{"formula": "bare W(110)", "case": "reaction Hf(NMe2)4 → Hf(NMe2)3* + NMe2* (Hf(NMe2)4 = tetrakis(dimethylamido)hafnium) at a full inhibitor layer of C6H6 (bound by C6H6 → C6H5* + ½ H2; 2.7 per nm²), 1.48 nm² cell, gas at 10 Pa", "xc": "transition-state theory on optB88-vdW//r2SCAN+rVV10", "remark": "not checked against measurements; from a constrained structure, not a true saddle; the inhibitors move aside, over an unknown barrier; with estimated vibrations", "log10 of the first-order rate constant for reaction of the adsorbed species, in s⁻¹, at 250 °C": -19.9}
{"formula": "methylated amorphous SiO2 (a model of SiOCH), with 2.8 Si-CH3 and 1.4 OH per nm²", "case": "reaction O-H* + Ru(PhEt)(Et-chd) → O-Ru(Et-chd)(PhEt·H)* (Ru(PhEt)(Et-chd) = (1-ethyl-1,4-cyclohexadiene)(ethylbenzene)ruthenium), 1.45 nm² cell, gas at 10 Pa", "xc": "transition-state theory on ωB97M-V//r2SCAN+rVV10", "remark": "r2SCAN+rVV10 missed its lab check on sticking probabilities; a lower path may exist; one patch of a glass that a learned potential made; the slab may have a lower form; with estimated vibrations", "log10 of the first-order rate constant for reaction of the adsorbed species, in s⁻¹, at 250 °C": -4.4}
{"formula": "amorphous Si3N4 with surface densities of 4.3 NH2 and 4.3 NH per nm²", "case": "reaction Ru(tmm)(CO)3 → Ru(tmm)(CO)2* + CO (Ru(tmm)(CO)3 = tricarbonyl(trimethylenemethane)ruthenium) at a full inhibitor layer of butanoic acid (bound by nPrCOOH + NH2* → C4H7O2* + NH3; 4.3 per nm²), 1.16 nm² slab cell, gas phase at 10 Pa", "xc": "transition-state theory on HSE06-D3(BJ)//r2SCAN+rVV10", "remark": "not checked against measurements; from a constrained structure, not a true saddle; its edge-sharing tetrahedra may be unusually reactive; one patch of a glass that a learned potential made; the slab has a lower form; with estimated vibrations", "log10 of the first-order rate constant for reaction of the adsorbed species, in s⁻¹, at 250 °C": -22.4}
{"formula": "bare (100) face of TiN", "case": "reaction MoOCl4 → MoOCl3* + Cl* at a full inhibitor layer of butylphosphonic acid (bound by BuPO3H2 → PC4H10O3* + ½ H2; 5.6 per nm²), less one molecule per cell,, 1.78 nm² slab cell, gas phase at 10 Pa", "xc": "transition-state theory on optB88-vdW//r2SCAN+rVV10", "remark": "not checked against measurements; each molecule is taken to wait as the bound ion; from a constrained structure, not a true saddle; its electronic state is in doubt; the adsorbed precursor is ionized, so this holds only at about one per cell; with estimated vibrations", "log10 of the first-order rate constant for reaction of the adsorbed species, in s⁻¹, at 400 °C": 5.7}
{"formula": "non-crystalline Al2O3 with 7.2 surface OH groups per square nanometer", "case": "reaction MoCl5 → MoCl4* + Cl* at a full inhibitor layer of HCOOH (bound by HCOOH + OH* → CHO2* + H2O; 4.5 per nm²), less one molecule per cell,, 1.11 nm² slab cell, gas phase at 10 Pa", "xc": "transition-state theory on rev-vdW-DF2//r2SCAN+rVV10", "remark": "not checked against measurements; from a constrained structure, not a true saddle; one patch of a glass that a learned potential made; the slab has a lower form; with estimated vibrations", "log10 of the first-order rate constant for reaction of the adsorbed species, in s⁻¹, at 400 °C": -3.9}
{"formula": "non-crystalline HfO2 with 6.7 surface OH groups per square nanometer", "case": "reaction Hf(NMe2)4 → HfC8H24N4(H)* (in which the surface's O-H bond parts, with what it took from the surface in brackets; Hf(NMe2)4 = tetrakis(dimethylamido)hafnium) at a full inhibitor layer of pyrrole (bound by pyrrole + OH* → C4H4N* + H2O; 3.3 per nm²), less one molecule per cell,, 1.19 nm² slab cell, gas phase at 10 Pa", "xc": "transition-state theory on HSE06-D3(BJ)//r2SCAN+rVV10", "remark": "not checked against measurements; from a constrained structure, not a true saddle; one patch of a glass that a learned potential made; with estimated vibrations", "log10 of the first-order rate constant for reaction of the adsorbed species, in s⁻¹, at 250 °C": 12.3}
{"formula": "Ru (0001), bare", "case": "reaction Hf(MeCp)2Me(OMe) → Hf(MeCp)2(OMe)* + Me* (Hf(MeCp)2Me(OMe) = methoxo(methyl)bis(methylcyclopentadienyl)hafnium) at a full inhibitor layer of butanal (bound by butanal → C4H7O* + ½ H2; 3.8 per nm²), 1.57 nm² slab cell, gas phase at 10 Pa", "xc": "transition-state theory on optB88-vdW//r2SCAN+rVV10", "remark": "not checked against measurements; with estimated vibrations", "log10 of the first-order rate constant for reaction of the adsorbed species, in s⁻¹, at 250 °C": -4.5}
{"formula": "H-terminated Si(100)-(2×1), one H per surface dimer atom", "case": "reaction Si-H* + Si2Cl6 → Si-Si(SiCl3)Cl2* + HCl, 1.18 nm² slab cell, gas phase at 10 Pa", "xc": "transition-state theory on HSE06-D3(BJ)//r2SCAN+rVV10", "remark": "r2SCAN+rVV10 missed its lab check on sticking probabilities; with estimated vibrations", "log10 of the first-order rate constant for reaction of the adsorbed species, in s⁻¹, at 250 °C": -4.8}
{"formula": "non-crystalline Ta2O5 with 4.7 surface OH groups per square nanometer", "case": "reaction O-H* + Hf(MeCp)2Me2 → O-Hf(MeCp)Me2* + MeCpH (Hf(MeCp)2Me2 = dimethylbis(methylcyclopentadienyl)hafnium), 1.27 nm² slab cell, gas phase at 10 Pa", "xc": "transition-state theory on HSE06-D3(BJ)//r2SCAN+rVV10", "remark": "r2SCAN+rVV10 missed its lab check on sticking probabilities; one patch of a glass that a learned potential made; the slab has a lower form; with estimated vibrations", "log10 of the first-order rate constant for reaction of the adsorbed species, in s⁻¹, at 250 °C": -1.2}